Crystal & Space group & Method & Result \\
\hline
tetragonal Ca$_2$Ga$_3$Al$_4$Ge & P$\bar{4}$m2 & r2SCAN & average Bader volume of Ca 15.0 Å^3; average Bader volume of Ga 30.9 Å^3; average Bader volume of Al 12.9 Å^3; average Bader volume of Ge 29.1 Å^3 \\
tetragonal PdZnInGa & I4mm & r2SCAN & average Bader volume of Pd 18.1 Å^3; average Bader volume of Zn 13.9 Å^3; average Bader volume of In 23.6 Å^3; average Bader volume of Ga 16.7 Å^3 \\
hexagonal Ca$_2$Co$_{12}$P$_7$ & P$\bar{6}$ & r2SCAN & average Bader volume of Ca 11.1 Å^3; average Bader volume of Co 10.5 Å^3; average Bader volume of P 14.2 Å^3 \\
orthorhombic MgPdAl$_2$ & Cmcm & r2SCAN & average Bader volume of Mg 6.4 Å^3; average Bader volume of Pd 34.7 Å^3; average Bader volume of Al 13.7 Å^3 \\
monoclinic BiMnIn$_2$S$_6$ & P2$_1$/m & r2SCAN+rVV10 & average Bader volume of Bi 22.8 Å^3; average Bader volume of Mn 12.1 Å^3; average Bader volume of In 15.1 Å^3; average Bader volume of S 28.1 Å^3 \\
GdSiTe3 & R-3 & r2SCAN+rVV10 & average Bader volume of Gd 19.2 Å^3; average Bader volume of Si 16.1 Å^3; average Bader volume of Te 44.2 Å^3 \\
orthorhombic Sc$_3$MoB$_7$ & Cmcm & r2SCAN & average Bader volume of Sc 9.9 Å^3; average Bader volume of Mo 12.6 Å^3; average Bader volume of B 10.3 Å^3 \\
tetragonal YSc$_3$Pd$_4$ & P4/mmm & r2SCAN & average Bader volume of Y 14.7 Å^3; average Bader volume of Sc 11.2 Å^3; average Bader volume of Pd 25.5 Å^3 \\
monoclinic Na$_3$BiSc$_2$Te$_6$ & C2/m & r2SCAN+rVV10 & average Bader volume of Na 10.1 Å^3; average Bader volume of Bi 25.2 Å^3; average Bader volume of Sc 12.1 Å^3; average Bader volume of Te 46.3 Å^3 \\
orthorhombic Cd$_4$Te$_3$S & Pmm2 & r2SCAN+rVV10 & average Bader volume of Cd 23.5 Å^3; average Bader volume of Te 43.4 Å^3; average Bader volume of S 31.2 Å^3 \\
NaCo(SO4)2 & C2/m, no. 12 & r2SCAN+U & average Bader volume of Na 8.9 Å^3; average Bader volume of Co 7.6 Å^3; average Bader volume of S 3.5 Å^3; average Bader volume of O 15.0 Å^3 \\
monoclinic FeH$_3$C$_4$PO$_4$ & Cc & r2SCAN+rVV10 & average Bader volume of Fe 10.8 Å^3; average Bader volume of H 9.3 Å^3; average Bader volume of C 10.7 Å^3; average Bader volume of P 11.9 Å^3; average Bader volume of O 19.1 Å^3 \\
tetragonal CoNi$_5$ & P4/mmm & r2SCAN & average Bader volume of Co 10.4 Å^3; average Bader volume of Ni 10.6 Å^3 \\
hexagonal Ca$_3$PtIn$_3$Ge$_2$ & P$\bar{6}$2m & r2SCAN & average Bader volume of Ca 14.2 Å^3; average Bader volume of Pt 28.9 Å^3; average Bader volume of In 23.7 Å^3; average Bader volume of Ge 31.6 Å^3 \\
monoclinic BaPdPtBi$_2$ & P2$_1$/m & r2SCAN+rVV10 & average Bader volume of Ba 26.6 Å^3; average Bader volume of Pd 23.9 Å^3; average Bader volume of Pt 25.0 Å^3; average Bader volume of Bi 27.2 Å^3 \\
trigonal ScNb$_3$Sn$_2$C$_2$ & P3m1 & r2SCAN & average Bader volume of Sc 10.6 Å^3; average Bader volume of Nb 14.0 Å^3; average Bader volume of Sn 25.8 Å^3; average Bader volume of C 12.9 Å^3 \\
orthorhombic ZrBi$_2$ & Pnnm & r2SCAN+rVV10 & average Bader volume of Zr 16.9 Å^3; average Bader volume of Bi 31.8 Å^3 \\
tetragonal Sc$_3$Cu$_2$Cd & P4/mmm & r2SCAN & average Bader volume of Sc 12.1 Å^3; average Bader volume of Cu 23.1 Å^3; average Bader volume of Cd 28.7 Å^3 \\
cubic Mg$_4$Ir$_7$Sb$_6$ & Im$\bar{3}$m & r2SCAN & average Bader volume of Mg 6.0 Å^3; average Bader volume of Ir 22.6 Å^3; average Bader volume of Sb 21.3 Å^3 \\
monoclinic AgZnSb & C2/m & r2SCAN & average Bader volume of Ag 20.8 Å^3; average Bader volume of Zn 16.3 Å^3; average Bader volume of Sb 30.7 Å^3 \\
cubic Ti$_3$Rh$_4$Al$_8$ & Fm$\bar{3}$m & r2SCAN & average Bader volume of Ti 10.9 Å^3; average Bader volume of Rh 31.5 Å^3; average Bader volume of Al 7.8 Å^3 \\
orthorhombic RbLiPuTe$_3$ & Cmcm & r2SCAN+rVV10 & average Bader volume of Rb 29.3 Å^3; average Bader volume of Li 3.8 Å^3; average Bader volume of Pu 22.2 Å^3; average Bader volume of Te 49.5 Å^3 \\
orthorhombic MgRhGa$_4$ & Pmma & r2SCAN & average Bader volume of Mg 7.0 Å^3; average Bader volume of Rh 20.6 Å^3; average Bader volume of Ga 18.4 Å^3 \\
CsCoC4O4 & I-4 & r2SCAN & average Bader volume of Cs 39.5 Å^3; average Bader volume of Co 13.6 Å^3; average Bader volume of C 12.5 Å^3; average Bader volume of O 20.6 Å^3 \\
skutterudite IrP$_3$ & Im$\bar{3}$ & r2SCAN & average Bader volume of Ir 17.6 Å^3; average Bader volume of P 15.7 Å^3 \\
SrMgBr4 & P2/m & r2SCAN+rVV10 & average Bader volume of Sr 19.2 Å^3; average Bader volume of Mg 6.2 Å^3; average Bader volume of Br 40.4 Å^3 \\
tetragonal Ti$_2$WPt & P4/mmm & r2SCAN & average Bader volume of Ti 9.6 Å^3; average Bader volume of W 21.0 Å^3; average Bader volume of Pt 22.4 Å^3 \\
monoclinic TlSnIF$_2$ & P2$_1$/m & r2SCAN+rVV10 & average Bader volume of Tl 29.3 Å^3; average Bader volume of Sn 25.0 Å^3; average Bader volume of I 47.1 Å^3; average Bader volume of F 15.0 Å^3 \\
rhombohedral Y$_3$VO$_6$ & R$\bar{3}$ & r2SCAN+U & average Bader volume of Y 12.8 Å^3; average Bader volume of V 8.1 Å^3; average Bader volume of O 14.9 Å^3 \\
orthorhombic Ni$_6$ZnAl$_5$ & Cmmm & r2SCAN & average Bader volume of Ni 16.7 Å^3; average Bader volume of Zn 11.4 Å^3; average Bader volume of Al 5.8 Å^3 \\
orthorhombic Fe$_3$Rh$_2$Ir$_3$ & Pmmm & r2SCAN & average Bader volume of Fe 9.6 Å^3; average Bader volume of Rh 14.5 Å^3; average Bader volume of Ir 16.5 Å^3 \\
tetragonal Mg$_3$Pt$_{12}$Sb & P4/mmm & r2SCAN & average Bader volume of Mg 4.9 Å^3; average Bader volume of Pt 18.2 Å^3; average Bader volume of Sb 14.9 Å^3 \\